At the PBEsol level, neutral vanadium on the Mn site in V2MoMn [P4/mmm, no. 123] (32-site supercell) shows a DOS within ~0.4 eV of E_F of 0.663 states/eV per atom.
At the r2SCAN level, the (110) surface of NaCuC2 [P4/mmm] (7.9 Å film) shows a VBM depth below vacuum of 5.2 eV.
According to MS2, Cs3KAu4 [Im-3m, no. 229] (remark: doubtful: the gap is so narrow that the bands may be inverted) has a conduction-band effective mass of 0.26 m_e.
At the HSE06 level, a W-for-Nb substitution in MAX-phase niobium gallium carbide (1 of 16 replaced) shows a DOS within ~0.4 eV of E_F of 0.311 states/eV per atom.
At the HSE06 level, a Bi-for-Sn substitution (site 2 of 2) in K3AuSn4 [Pmmn, no. 59] (1 of 16 replaced) (remark: doubtful) shows a calculated widest band gap in the vicinity of the Fermi level of 0.379 eV.
According to HISS, Ca2Au6Sb (10-10) [P-3m1, no. 164] (22.0 Å thin film) has a calculated E_gap of 0.0 eV.
At the r2SCAN+SOC level, neutral Pt on the Zn site (5-fold site) in Sr2PtZn3Ga4 [P-4m2, no. 115] (30-site supercell) shows a DOS within ~0.4 eV of E_F of 0.407 states/eV per atom.
At the HSE06 level, PdAu2In (100) [I-4m2, no. 119] (6.2 Å thin film) (remark: doubtful: it includes the strain energy of another functional's geometry) shows a surface energy per unit area of 1.0 J/m2.